Simulation summary

r2SCAN meta-GGA predicts that VNiIr<sub>6</sub> [No. 69] has a V 3d contribution to N(E<sub>F</sub>) in states per eV per V atom of 1.01, a Ni 3d contribution to N(E<sub>F</sub>) in states per eV per Ni atom of 1.01 and an Ir 5d contribution to N(E<sub>F</sub>) in states per eV per Ir atom of 0.78.

r2SCAN meta-GGA gives Ti<sub>3</sub>IrS<sub>6</sub> [No. 148] (remark: metallic, and in good metals electrons carry most of the heat) a K/μ of 1.45, a speed of sound (longitudinal) of 5.99 km s⁻¹, a S-wave velocity V<sub>S</sub> of 3.59 km s⁻¹, an average sound velocity of 3.97 km s⁻¹, a Debye temp. of 458 K and a κ<sub>L</sub>,min of 1.1 W m-1 K-1.

r2SCAN+rVV10 predicts that Tl3Sc2USe6 [C2/m, monoclinic] has a mean atomic volume of 27.1 Å^3/atom.

r2SCAN meta-GGA predicts that CaAl<sub>3</sub> [No. 194] has a 3p orbital population per Al atom (occupied states) of 2.4 and an E<sub>F</sub>-referenced center of mass of the occupied Al 3p partial DOS of -3.39 eV.

r2SCAN meta-GGA predicts that ordered HfGa<sub>0.5</sub>Al<sub>0.5</sub> [No. 11] has an electric field gradient (EFG) V<sub>zz</sub> at gallium nuclei of 5.06 ×10²¹ V/m², a Ga quadrupolar asymmetry parameter η<sub>Q</sub> of 0.12, a size of the Ga NMR quadrupolar coupling C<sub>Q</sub> of 20.9 MHz, a highest-frequency Ga NQR line of 10.5 MHz, an electric field gradient (EFG) V<sub>zz</sub> at aluminum nuclei of 1.84 ×10²¹ V/m² and an Al quadrupolar asymmetry parameter η<sub>Q</sub> of 0.43.

r2SCAN+U predicts that Rb<sub>2</sub>PuTa<sub>3</sub>O<sub>12</sub> [No. 166] has an unsigned on-site spin magnetic moment (Pu, w/ SOC) of 1.15 μ_B.

r2SCAN meta-GGA gives PdPtSi [Pnma] an optical dielectric constant (real part, 633 nm) of -0.68 and an imaginary dielectric function ε<sub>2</sub>(633 nm) of 23.

r2SCAN meta-GGA predicts that Eu<sub>2</sub>Sn<sub>3</sub>O<sub>8</sub> [No. 12] has a Eu 5d contribution to N(E<sub>F</sub>) in states per eV per Eu atom of 0.018, a Eu 4f contribution to N(E<sub>F</sub>) in states per eV per Eu atom of 2.78, a Sn 5s contribution to N(E<sub>F</sub>) in states per eV per Sn atom of 0.033, a Sn 5p contribution to N(E<sub>F</sub>) in states per eV per Sn atom of 0.005 and an O 2p contribution to N(E<sub>F</sub>) in states per eV per O atom of 0.014.

r2SCAN+U shifted to the HSE06 gap gives HoFeO3 [Pnma] a RI at 589 nm (along a) of 2.28, an index of refraction along b at a wavelength of 589 nm of 2.22 and a real part of the refractive index for E ∥ c at 589 nm of 2.26.

r2SCAN + SOC predicts that Ba6RhP2Cl3 [C2/m] has a valence-band spin splitting of 0.00 meV, a valence-band spin-splitting coefficient α of 0.00 eV Å, an energy separation of the spin-split conduction bands of 0.00 meV and a conduction band spin splitting parameter α<sub>c</sub> of 0.00 eV Å.

r2SCAN+rVV10 predicts that Y<sub>3</sub>In<sub>3</sub>TiS<sub>8</sub> [No. 166] has a 4d orbital population per Y atom (occupied states) of 1.8, a 5s orbital population per In atom (occupied states) of 1.8, an E<sub>F</sub>-referenced center of mass of the occupied In 5s partial DOS of -3.50 eV, a 5p orbital population per In atom (occupied states) of 1.0, a 3d orbital population per Ti atom (occupied states) of 2.5 and an E<sub>F</sub>-referenced center of mass of the occupied Ti 3d partial DOS of -3.57 eV.

r2SCAN+rVV10 gives C22H36F8I2N2O2 [P-1] a 2p orbital population per N atom (occupied states) of 2.8, a barycentre of the filled part of the N 2p band referenced to the valence band edge E<sub>v</sub> of -6.06 eV, a 5p orbital population per I atom (occupied states) of 4.8, a barycentre of the filled part of the I 5p band referenced to the valence band edge E<sub>v</sub> of -2.43 eV, a 2p orbital population per F atom (occupied states) of 4.9 and a barycentre of the filled part of the F 2p band referenced to the valence band edge E<sub>v</sub> of -7.43 eV.

r2SCAN meta-GGA predicts that Y<sub>2</sub>NiPt<sub>3</sub>Si<sub>4</sub> [No. 115] has a 3p orbital population per Si atom (occupied states) of 2.9 and an E<sub>F</sub>-referenced center of mass of the occupied Si 3p partial DOS of -4.20 eV.

r2SCAN meta-GGA gives Sr2Cu2US5 [C2/m, monoclinic] a m<sub>e</sub>* (DOS) of 4.8 m₀, an effective density of states in the conduction band at 300 K of 2.6e+20 cm^-3, an energy distance to the next-lowest conduction band with the same spin orientation of 0.02 eV, an energy of the opposite-spin conduction band minimum above the CBM of 0.41 eV, an effective mass of a hole (m*<sub>h</sub>) of 4.4 m₀ and a m<sub>h</sub>* (DOS) of 5.8 m₀.

r2SCAN meta-GGA predicts that Na<sub>4</sub>CdU<sub>3</sub>N<sub>8</sub> [No. 166] has an electric field gradient (EFG) V<sub>zz</sub> at cadmium nuclei of 9.16 ×10²¹ V/m², a Cd quadrupolar asymmetry parameter η<sub>Q</sub> of 0.00, an electric field gradient (EFG) V<sub>zz</sub> at uranium nuclei of -71.0 ×10²¹ V/m² and a U quadrupolar asymmetry parameter η<sub>Q</sub> of 0.90.

r2SCAN meta-GGA gives Ba<sub>3</sub>CaSi<sub>2</sub>O<sub>8</sub> [No. 164] a modulus of elasticity in shear of 52.4 GPa, a Young modulus of 132 GPa, a negative ratio of transverse to axial strain of 0.26, a calculated density of 4.95 g/cm³, an inverse volume compressibility of 90.9 GPa and a universal anisotropy of 0.42.